Simulation summary

crystal	space group	system	method	remark	result
otherwise H-terminated Ge(001)-(2×1)	-	reaction SiHCl3(g) → SiCl3* + H* (dissociative adsorption) at the two atoms of one dimer (bare Ge and bare Ge), cell cross-section 2.56 nm² parallel to the surface	transition-state theory on RPBE//r²SCAN+rVV10	r2SCAN+rVV10 missed its lab check on barriers	log10 of the rate in s⁻¹ per unoccupied site for gas-phase reactant at 1 Torr crossing the barrier at 300 °C -7.0; log10 of the rate in s⁻¹ per unoccupied site for gas-phase reactant at 1 Torr crossing the barrier at 400 °C -5.8; log10 of the rate in s⁻¹ per unoccupied site for gas-phase reactant at 1 Torr crossing the barrier at 500 °C -4.9
β-phase Si3N4(0001) with surface group densities of 6.0 nm⁻² (NH2) and 6.0 nm⁻² (NH)	-	reaction N-H* + HfBr4 → N-HfBr3* + HBr (first ligand exchange), cell cross-section 1.50 nm² parallel to the surface	transition-state theory on ωB97M-V//r²SCAN+rVV10	r2SCAN+rVV10 missed its lab check on barriers; a lower path may exist; the products lie above the transition state	log10 of the rate in s⁻¹ per unoccupied site for gas-phase reactant at 1 Torr crossing the barrier at 200 °C 3.9; log10 of the rate in s⁻¹ per unoccupied site for gas-phase reactant at 1 Torr crossing the barrier at 300 °C 3.1; log10 of the rate in s⁻¹ per unoccupied site for gas-phase reactant at 1 Torr crossing the barrier at 400 °C 2.5
silicon atom replacing selenium in a free-standing 2H-MoSe2 monolayer	-	-	HSE	such values missed their lab check	transition level ε(0/−) measured from the VBM 1.15 eV; transition level ε(0/−) measured down from the CBM 0.82 eV; (0/-1) transition level referenced to vacuum -4.57 eV
monoclinic (P21/c) HfO2 with Al on 6.25% of the cation sites and compensating vacancies on 1.56% of the O sites, with the dopants filling adjacent cation planes in turn, normal to the polar phase's c axis	-	stress-free, Hf30Al2O63 cell	GGA-PBEsol	not checked against measurements	shortest pseudocubic lattice parameter 5.085 Å; second-longest pseudocubic lattice parameter 5.148 Å; longest pseudocubic lattice parameter 5.267 Å
4H-SiC	P63mc	N migration by the vacancy mechanism, path: the lowest for long-range travel within one plane, on Si's site, paired with a vacancy of Si, charge -2	DD-r²SCAN	the supercell may bias an open shell's anisotropy; not checked against measurements	strain derivative of the migration barrier for biaxial strain in the (001) plane (tensile positive) 34 meV/%; minimum strain derivative of the migration barrier over orientations, uniaxial stress along [100] (tensile strain positive) -87 meV/%; maximum strain derivative of the migration barrier over orientations, uniaxial stress along [100] (tensile strain positive) 141 meV/%
bare α-Al2O3(0001)	-	surface Al atom (bonded to H and 3 O; 0.3 Å above the adsorbate-free surface's top heavy atom) beside intact adsorbed trisilylamine, coverage 0.73 per nm²	HSE06 ΔSCF on r²SCAN+rVV10 geometries	its lab check passed, but had no case like this; at best metastable, as a reacted form is lower	ΔEB(Al 2p3/2) relative to the substrate line -0.34 eV
gaseous Cu(OH)2	-	name: dihydroxocopper	CCSD(T)//ωB97X-D3(BJ)	not checked against measurements	first vertical ionization energy 10.54 eV; AIE 10.40 eV; vertical electron affinity 2.58 eV; EA (adiabatic) 2.71 eV; anion vertical detachment energy 3.14 eV
Si0.5Ge0.5(100)(2×1) surface with one hydrogen atom bonded to each end of every dimer	-	C atom (in CH3; bonded to 3 H, and to Si of the surface; one of 2 alike) of reacted InMe3 (split into CH3In (on Ge) and 2 × CH3 (on Si)), adsorption density 0.82 nm⁻²	r²SCAN ΔSCF on r²SCAN+rVV10 geometries	not checked against measurements; one random arrangement of the alloy; other products may be lower	chemical shift ΔEb of the C 1s core level relative to C with 3 H and one In as bonded neighbours in an isolated In(CH3)3 molecule -0.30 eV; initial-state part of the C 1s shift (relative to C bonded to 3 H and In in gaseous InMe3) 1.29 eV; final-state (screening) part of the C 1s shift (relative to C bonded to 3 H and In in gaseous InMe3) -1.59 eV
neutral Rb atom interacting with a neutral Y atom in vacuum	-	vs. Ecm, classical scattering on the repulsive part of V(r), lowest state found	scalar-relativistic r²SCAN	not checked against measurements	MTCS at 100 eV 5.21 Å²; MTCS at 300 eV 3.11 Å²; MTCS at 1000 eV 1.59 Å²; MTCS at 3000 eV 0.830 Å²
low-cristobalite SiO2(101) (single-silanol coverage: 4.9 nm⁻²)	-	band of the Hf-O stretch of OH bonded to Hf (mixed with the motion of the slab's own bonds; the highest in wavenumber of 3 such; one mode per cell) at the reacting site before the step Hf-O-H* + ZrCl4 → Hf-O-ZrCl3* + HCl (earlier: HfCl4 binds at O-H and loses Cl as HCl, then H2O replaces the grafted group's Cl with OH, releasing HCl (three times)), cell covering 1.6 square nanometres	rev-vdW-DF2	such values missed their lab check in r2SCAN+rVV10; less sure, as it couples to atoms that were held	harmonic vibrational wavenumber ν̃ 682 cm⁻¹
monoclinic hafnium oxide	No. 14	Mo incorporated on the Hf sublattice, charge 0, spin 1, about C1 symmetry, nucleus: Mo with 7 O at 2.01 to 2.19 Å, part of the defect and with the most spin	DD-PBE0 on HSE06 geometries	transition-metal guests' couplings missed their lab check; the orbital term is left out, and may be large	isotropic ⁹⁵Mo hyperfine coupling a 92.4 MHz; axial ⁹⁵Mo hyperfine coupling b (A∥ = a + 2b) -9.47 MHz
Ni(cyclo[CCHCHCHCH]) adsorbed on Ni/Si-terminated NiSi(010) (axes b < a < c)	-	-	RPBE//rev-vdW-DF2	the same calculation in rev-vdW-DF2 missed its lab check	formation energy E_f with respect to solid nickel and gaseous CH4 and H2 6.03 eV
interstitial O in a stack of orthorhombic Hf0.5Zr0.5O2 between W(001) electrodes with 6.0 more O per nm²	-	interface #1, 1.9 Å from the electrode's outermost atomic layer, 7.5×10¹³/cm²	LAK	one site in one model; the defect moves or rebonds away from this site	Bader electron transfer from the defect to the electrode -1.05; charge state of the O atom by Bader charge partitioning -1.30 e
amorphous MoO3 with 4.1 OH/nm² (model of the native oxide on Mo)	-	reaction Ru(tmm)(CO)3 → Ru(tmm)(CO)2* + CO (Ru(tmm)(CO)3 = tricarbonyl(trimethylenemethane)ruthenium) at a full inhibitor layer of (dimethylamino)trimethylsilane (bound by SiMe3(NMe2) + H* → SiC3H9* + C2H7N; 2.7 per nm²), lateral cell area 1.46 nm², under 10 Pa of gas	transition-state theory on rev-vdW-DF2//r²SCAN+rVV10	not checked against measurements; one patch of a glass that a learned potential made; with estimated vibrations	log10(net TOF / s⁻¹) at 150 °C, without competing reactions -20.3; log10(net TOF / s⁻¹) at 250 °C, without competing reactions -16.5; log10(net TOF / s⁻¹) at 350 °C, without competing reactions -13.9
SiO2 on Si0.75Ge0.25(001) strained to Si	-	Si dangling bond (backed by two Si and one Ge, a centre of the Pb family) near the interface, 0.9 Å into the Si0.75Ge0.25 from interface 1, total charge +1, reaction: Si-H + H in a bond of the channel → bare Si + H2	HISS	one path at one site in one model; the reactants have a lower arrangement; the same calculation in HSE06 missed its lab check	relative IS energy (reference: neutral dangling bond alone + H2 gas + hole at Ev of Si0.75Ge0.25) -0.25 eV
trilayer slab of one MoS2 layer beneath two WS2 layers with atomic planes in the sequence AbA CaC AcA from bottom to top	-	stacking listed bottom to top, anions in uppercase, layers strained to a common in-plane lattice constant	rev-vdW-DF2	not checked against measurements	valence band edge referenced to the upper vacuum level -5.445 eV; conduction band edge Ec relative to the vacuum level on the upper side -4.338 eV
amorphous TiO2 with 4.1 OH per nm²	-	MoCl5 adsorbed on a full inhibitor layer of ethanol (bound by EtOH + OH* → C2H5O* + H2O; 4.1 per nm²), less one molecule per cell,, 1.46 nm² cell	transition-state theory on r²SCAN+rVV10	not checked against measurements; one patch of a glass that a learned potential made; with estimated vibrations	Arrhenius Ea for molecular desorption at 400 °C 1.44 eV; log10 A (s⁻¹), molecular desorption, 400 °C 18.6; 250 °C rate constant for desorption as the intact molecule, as log10(k/s⁻¹) 4.7; 400 °C rate constant for desorption as the intact molecule, as log10(k/s⁻¹) 7.8; 550 °C rate constant for desorption as the intact molecule, as log10(k/s⁻¹) 9.7
the gas-phase dissociative ionization e⁻ + Mo(CF3)Cl5 → MoCl5⁺ + CF3 + 2 e⁻	-	-	r²SCAN-D4//ωB97X-D3(BJ)	not checked against measurements	0 K thermochemical limit for the reaction 9.40 eV
gas-phase dissociative electron attachment e⁻ + SiCpH2 → SiCpH + H⁻	-	-	ωB97M-V//ωB97X-D3(BJ)	not checked against measurements	0 K thermochemical limit for the reaction 1.28 eV
free-standing ZrO2 slab (parent phase: polar orthorhombic Pca21, orientation: (001), cation layers: 2)	-	polar c axis, 27 Å² surface cell with 2 H2O adsorbed per face and 1 H⁺ moved from the P+ face to the P− face	one-shot HSE06 on r²SCAN+rVV10 orbitals and geometries	not checked against measurements; sensitive to the arrangement of H; the k-mesh can miss a band edge	ionization potential of the positively poled surface 6.90 eV; ionization energy of the negative polar surface 6.54 eV; electron affinity (EA) on the face with positive polarisation charge 1.21 eV; depth of the conduction band minimum below the vacuum level of the negative polar face 0.85 eV; calculated electronic band gap (counting any surface states) 5.70 eV
the gas-phase dissociative electron attachment e⁻ + SiF(OMe)3 → SiF(OMe)2 + OCH3⁻	-	-	B2GP-PLYP-D3(BJ)//ωB97X-D3(BJ)	not checked against measurements	0 K thermochemical limit for the reaction 3.81 eV
an isolated pair of neutral Na and Mg atoms	-	lowest electronic state found, positive if the Mg end is positive	scalar-relativistic r²SCAN	-	dipole moment with the atoms 0.1 Å apart 0.79 D; dipole moment with the atoms 0.125 Å apart -0.28 D; dipole moment with the atoms 0.15 Å apart -0.38 D; dipole moment with the atoms 0.2 Å apart -0.34 D; dipole moment with the atoms 0.25 Å apart -0.66 D; dipole moment with the atoms 0.3 Å apart -0.89 D
Ga-Zn-O in the amorphous phase (Ga:Zn at. ratio 5:1)	-	Ga atom (neighbours O at 1.82, 1.84 and 1.86 Å; nearest metal Ga at 2.77 Å; 1.89 Å from the defect) at an O vacancy (charge +1; the missing O was bonded to 2 Ga and 1 Zn; nearest metals Ga at 1.9 Å, Ga at 1.9 Å, Zn at 2.6 Å, Ga at 3.1 Å and Ga at 3.3 Å)	r²SCAN	a learned potential made the glass; this form is never the stable one in HSE06	atomic s spin population ρs in the PAW sphere 0.041 electrons; spin-up minus spin-down p occupancy of the atom's PAW sphere 0.077 electrons; d contribution to the atomic spin moment inside the PAW sphere 0.019 electrons
amorphous InGaZnO4 (cooled at 270 K/ps)	-	In atom (neighbours O at 2.10, 2.11, 2.13, 2.15, 2.26 and 2.56 Å; nearest metal In at 3.08 Å), defect-free, quenched sample 1	LAK ΔSCF on r²SCAN geometries	not checked against measurements; a learned potential made the glass	XPS chemical shift ΔEb of the In 3d level relative to its mean in the defect-free film -0.25 eV